B3LYP-D4/C-PCM with no outer waters predicts that aqueous [Ru(C2O4)(H2O)4] (octahedral, singlet, ligand bound by 2 carboxyl O; ligand, in any protonation state: oxalate) has a r(O–H) for the most positive H of 0.971 Å, a zero point energy EZP of 333.9 kJ mol⁻¹ and a coordination number of the Ru center of 6.

B2GP-PLYP-D3(BJ)//ωB97X-D3(BJ) predicts that dissociative ionization of gaseous SCl3 into SCl2 + Cl⁺ + 2 e⁻ by electron impact (remark: not checked against measurements) has a thermochemical onset at 0 K of 13.59 eV.

PBE0-D3(BJ) gives the gas-phase reaction SiF4 + H2S → SiF3(SH) + HF (remark: not checked against measurements) a reaction enthalpy ΔHr at T = 298 K of 79.9 kJ mol⁻¹ and an entropy of reaction, ΔS_rxn (T = 298 K, P = 1 bar) of 15 J/(mol K).

r2SCAN-D4//PBE0-D3(BJ) gives the gas-phase reaction BiH2(NHMe) → BiH + MeNH2 (remark: not checked against measurements; the products need a change of spin) a ΔH‡ (298 K), one step of 135.7 kJ mol⁻¹.

LDA on r2SCAN+rVV10 geometries predicts that an unsupported 8-cation-layer (011) slab cleaved from ferroelectric o-ZrO2 (Pca21) (polar axis c, with 3 × (O replaced by NH) on each face per 38 Å² cell) (remark: not checked against measurements) has an E(parent bulk) − E(monoclinic P21/c bulk) of 40.1 meV per cation.

HISS gives oxygen vacancy in amorphous InGaZnO4 (168-atom sample no. 1, Fermi level at the conduction band minimum, against ½O2) (remark: a learned potential made the glass; not checked against measurements) a defect formation energy at the lowest-energy site, q = +2 of 3.06 eV and a defect formation energy at the lowest-energy site, q = 0 of 2.70 eV.

scalar-relativistic r2SCAN predicts that an isolated neutral F–Cu atom pair (lowest electronic state found, spin-unrestricted) has a total spin squared ⟨S²⟩ at an interatomic distance of 0.45 Å of 0.00, a total spin squared ⟨S²⟩ at an interatomic distance of 0.5 Å of 0.00, a total spin squared ⟨S²⟩ at an interatomic distance of 0.6 Å of 0.00, a total spin squared ⟨S²⟩ at an interatomic distance of 0.7 Å of 0.00, a total spin squared ⟨S²⟩ at an interatomic distance of 0.8 Å of 0.00 and a total spin squared ⟨S²⟩ at an interatomic distance of 0.9 Å of 0.00.

r2SCAN meta-GGA predicts that an N vacancy in an a-ZrO2 stack contacted on both sides by TiN(001) electrodes (in the electrode's outer plane at interface 1, at a site bonded to 5 Ti, 8.6×10¹³ per cm²) (remark: one site in one model; the oxide holds a little charge at the Fermi level; only its sign was checked against measurements) has an electron barrier shift (positive for an increase in effective work function) of -0.03 eV.

r2SCAN meta-GGA predicts that a single Al impurity atom in densified SiO2 glass (charge +2, Fermi level at mid-gap, mean over cells' lowest sites) (remark: not checked against measurements; the glass is a bond-switching model) has a dissolution energy relative to bulk Al of 2.34 eV and a solution energy with a gas-phase Al atom as reference of -1.25 eV.

rev-vdW-DF2 gives CCHCHCCHCHC(ads) → CCHCHCCHCC(ads) + H(ads) on the Rh(211) surface (remark: not checked against measurements) a ΔrE for separately adsorbed species of 0.64 eV.

ωB97M-V//ωB97X-D3(BJ) gives the reaction Ni(CO)3(PF3)(g) → Ni(CO)3(g) + PF3(g) (remark: not checked against measurements) a bond dissociation energy D_0 of 1.07 eV.

HSE06 hybrid DFT gives interstitial hydrogen near the interface between Si4O5N2 and Si(001) (1.9 Å into the amorphous Si4O5N2 from interface 2, bonded to 1 N at charge +1, bonded to 1 Si at charge -1) (remark: one site in one model) a total spin magnetisation in charge state +1 of 0.00 μB, a d_min of the H atom (bond to N, q = +1) of 1.028 Å and a net atomic charge on the H atom from IAO population analysis, charge state +1 of 0.34 e.

HSE06-D3(BJ)//r2SCAN+rVV10 predicts that the reaction [C5H7O2]* + Hf(NMe2)4 → NMe2* + [C5H7O2]Hf(NMe2)3* (Hf(NMe2)4 = tetrakis(dimethylamido)hafnium) at a full inhibitor layer of acetylacetone (enol) (bound by Hacac + OH* → C5H7O2* + H2O; 3.3 per nm²) on a-HfO2 slab with 6.7 surface OH per nm² (1.19 nm² cell) (remark: not checked against measurements; from a constrained structure, not a true saddle; one patch of a glass that a learned potential made) has a transition-state energy relative to the separated reactants of 1.44 eV and an activation energy from the adsorbed state of 2.25 eV.

HSE06 hybrid DFT gives an N atom at an interstitial site inside a suspended 2H-MoTe2 monolayer (remark: the same atoms are lower as another defect; such sites, shapes and spins missed their lab check) a total spin magnetization for charge state +1 of 0.0 μB, a minimum N–Mo distance for defect charge +1 of 2.11 Å, a q_Bader(N), charge state +1 of -1.09 e, a total spin magnetization for charge state 0 of 1 μB, a minimum N–Mo distance for defect charge 0 of 2.09 Å and a q_Bader(N), charge state 0 of -1.14 e.

r2SCAN meta-GGA gives a P–Si defect pair (P_In–Si_In) in InP (charge +1, Cs symmetry, local vibrational mode: the 6th highest of 10 found about its light atoms, in a phonon gap) (remark: the defect has a further local mode, which wasn't calculated; further local modes may be missing) a kinetic energy fraction of the mode localized on a P neighbor at 2.21 Å from the defect Si of 0.22, a fraction of the mode's kinetic energy localized on the defect's Si atom of 0.15, a fraction of the mode's kinetic energy localized on the defect's P atom of 0.14, a squared amplitude of the normalized mass-weighted eigenvector on a nearby In atom (larger value of 2 such atoms) of 0.09, a fraction of the mode's kinetic energy on a nearby In atom (smaller contribution of 2 such atoms) of 0.07 and a kinetic energy fraction of the mode localized on a P neighbor at 2.34 Å from the defect Si of 0.05.

rev-vdW-DF2 gives cyclo[C(CCH)CHCH(O)CHCHCH]* + * → cyclo[C(CC)CHCH(O)CHCHCH]* + H* over Mo(111) (remark: this method missed its lab check) an ETS − EIS, with the adsorbed reactant as initial state of 0.36 eV.